First-principles data

Formula, Space group, Theory, Remark, Calculated E_gap [eV]
Ni3ZnO7 (nickel zinc oxide), "R-3, No. 148", r²SCAN, -, 1.15
CrTiCl5 (chromium titanium chloride), "Immm, No. 71", HSE, doubtful, 1.62
MgVI4 (magnesium vanadium iodide), "P2/m, No. 10", HSE06+D3(BJ), -, 3.63
Nb3Zn2, I4/mmm, HSE, -, 0.00